First-principles data

When a (10-10) slab of Pt (platinum) (P6_3/mmc, hexagonal) (d_slab = 9.5 Å) is calculated with r2SCAN, the workfunction is 5.56 eV. Measurements on Pt (Fm-3m) find a work function of 5.32 eV (Richardson plot, thermionic emission).